Within HSE, substitutional thallium in Si (in its lowest form at each charge) is found to have a P_min (q = 0), lowest principal value of the elastic dipole tensor Pij (P > 0 for expansion) of 2.9 eV, a middle principal value of the elastic dipole tensor Pij at q = 0 (positive = expands the crystal) of 10.1 eV and a highest principal component of the elastic dipole tensor, P_max (charge state 0, positive for expansion of the host) of 10.1 eV. Within a collision-limit estimate on r2SCAN-D4//PBE0-D3(BJ), the gas-phase reaction BH2(SMe) → BH2 + SMe (remark: not checked against measurements) is found to have a log₁₀ of the upper-bound high-pressure-limit rate coefficient in s⁻¹ at 200 °C of -31.8, a log₁₀ of the upper-bound high-pressure-limit rate coefficient in s⁻¹ at 300 °C of -23.1 and a log₁₀ of the upper-bound high-pressure-limit rate coefficient in s⁻¹ at 400 °C of -16.9. an Ag atom inserted into amorphous Ti42C17N41 (relaxed from the largest voids, mean over sites) was studied in r²SCAN (remark: not checked against measurements; a learned potential made the glass; the glass settled further at some sites), where its solution energy relative to bulk Ag equals 1.47 eV. Within r2SCAN+rVV10, an unsupported (010) nanosheet comprising 4 cationic layers of orthorhombic Pca21-HfO2 (polar axis c, with 2 × (O replaced by 2 F) on each face per 26 Å² cell) (remark: not checked against measurements; it may have no barrier to the lower form; only metastable; the k-mesh can miss a band edge) is found to have an electron affinity (E_vac − bulk EC), higher-E_vac face of 5.09 eV and a χ (bulk CBM, lower-E_vac side) of 2.78 eV. Within rev-vdW-DF2, the surface reaction HI* + O* → OH* + I* on the Al/Ni-terminated NiAl(110) surface (remark: this method missed its lab check; no saddle, as the path falls straight to the products; the top lies below the separated reactants or products) is found to have an Ea along the proposed path (from separately adsorbed reactants) of -0.04 eV. Within r2SCAN-D4//ωB97X-D3(BJ), gas-phase AlF3(C2H4) fragmentation yielding AlF3 and C2H4 (remark: not checked against measurements) is found to have a bond dissociation energy at 0 K of 0.76 eV. The reaction O-H* + SiH2(NHtBu)2 → O-SiH2(NHtBu)* + tBuNH2 (first ligand exchange) on hydroxyl-terminated α-Al2O3(0001), 15.3 bridging OH per nm² (1.37 nm² cell) was studied in r2SCAN+rVV10, where its zero-point energy correction to the activation energy from the adsorbed state equals -0.09 eV, its zero-point vibrational energy (ZPVE) correction to the TS energy, relative to the separated reactants equals -0.07 eV, its ΔZPE_ads before reaction equals 0.02 eV and its zero-point energy correction to the reaction energy from the separated reactants to the separated products equals 0.03 eV. A defect pair of carbon on the silicon site and interstitial oxygen in alpha-quartz SiO2 (#154) (charge 0) was studied in r²SCAN (remark: such values missed their lab check; the frozen core may make Si's shifts 10 to 20% too large), where its initial-state shift in Si 2p core-electron binding energy (ΔCEBE) from its perfect-crystal value, for a single atom 2.6 Å from the defect center equals 0.37 eV, its initial-state shift in Si 2p core-electron binding energy (ΔCEBE) from its perfect-crystal value, for a single atom 3.0 Å from the defect center equals -0.03 eV, its initial-state shift in Si 2p core-electron binding energy (ΔCEBE) from its perfect-crystal value, for a single atom 3.2 Å from the defect center equals 0.22 eV and its initial-state shift in Si 2p core-electron binding energy (ΔCEBE) from its perfect-crystal value, for a single atom 3.3 Å from the defect center equals 0.29 eV. Within r2SCAN+rVV10, the reaction SiH4(g) + Cl* → H* + SiH3Cl(g) (exchange with a surface group; the two bonds swap partners) at a surface Si atom on Cl-covered Si(001)-2×1, with one Ge atom just under the site (2.36 nm² cell) (remark: not checked against measurements) is found to have a precursor-state adsorption energy before reaction (negative = bound) of -0.13 eV, a ΔE_rxn from the separated reactants to the separated products of 0.00 eV and an energy change from separated reactants to products still adsorbed on the surface of 0.08 eV. A defect pair of lithium on the zinc site and the oxygen vacancy in monoclinic InGaZnO4 (#10) (Ga and Zn ordered in rows, charge 0, spin 1/2, on the O site with 3 In and 1 Zn at a mean 2.12 Å, about Cs symmetry, nucleus: In with 6 O at 2.14 to 2.21 Å, 5.79 Å from the atom with the most spin) was studied in HSE (remark: this charge is never the stable one; the isotropic part lacks core polarization), where its smallest-magnitude principal value of the ¹¹⁵In hyperfine tensor equals 51.4 MHz, its principal ¹¹⁵In hyperfine coupling constant of intermediate magnitude equals 52.0 MHz and its ¹¹⁵In HFC tensor principal value of greatest magnitude equals 53.1 MHz. Within PBE0-D3(BJ), the gas-phase reaction ZrCp2(NEt2)2 → ZrCp2(NEt2) + NEt2 (remark: not checked against measurements) is found to have an enthalpy of bond dissociation at 298 K of 262.0 kJ mol⁻¹ and an entropy change of the reaction at 298 K and 1 bar of 217 J/(mol K). Al(CH3)F* → Al(CH3)* + F* on Al/Co-terminated CoAl(110) was studied in optB88-vdW//rev-vdW-DF2 (remark: the same calculation in rev-vdW-DF2 missed its lab check), where its forward barrier Ea,fwd, referenced to the adsorbed reactant equals 0.61 eV.